Simulation summary

According to PBE+D3(BJ), SnPt$_{2}$S$_{6}$ in P$\bar{3}$1m (-1% equibiaxial strain in (0001)) has a mean atomic volume of 20.1 Å3/atom.

At the DFT-LDA level, GaAlS3 in R32 shows a mean atomic volume of 17.2 Å3/atom.